Calculations on Sb at the Σ5 (310)[001] symmetric tilt grain boundary in fcc Cu (one solute atom per 0.81 nm²) with DFT (r2SCAN) (remark: not checked against measurements) yield a free-surface segregation energy from a substitutional site in bulk Cu (negative if bound) (solute left where the cleavage finds it) of -1.90 eV.